First-principles data

PBEsol+D3(BJ) predicts that Hg2GeTe4 (space group I-42m) (remark: doubtful: it includes the strain energy of another functional's geometry) has an E_f of 0.05 eV per atom. DFT-r2SCAN gives Hg2Rb2TeSe (space group C2/m, No. 12) an E_f of -0.71 eV per atom. DFT-r2SCAN gives Bi4Mg4Rb3Cs (space group I4mm, No. 107) an E_f of -0.62 eV per atom. WC predicts that ZrLiCsF6 (space group P312, No. 149) has an E_f of -3.52 eV per atom. DFT-PBEsol gives Al4InPAs4 (space group R3m, No. 160) an E_f of -0.39 eV per atom. DFT-PBEsol predicts that AlIn3N2As2 (space group R3m, No. 160) has an E_f of 0.01 eV per atom. r²SCAN+SOC gives SnInTi (space group Cmcm, No. 63) an E_f of -0.18 eV per atom. PET-MAD-S 1.6 (machine-learned potential) predicts that SnGaCu2Sr (space group Imm2, No. 44) has an E_f of -0.30 eV per atom. DFT-r2SCAN gives Hf2RhAu3 (space group P4mm) an E_f of -0.72 eV per atom. DFT-HSE06 predicts that NaIBr6 (space group R-3, No. 148) has an E_f of -0.37 eV per atom. rVV10 predicts that PbCl4 (lead(IV) chloride) (space group I-42m, No. 121) has an E_f of -0.77 eV per atom. RPA@r²SCAN predicts that SnCaO2S (space group P4mm, No. 99) has an E_f of -2.15 eV per atom.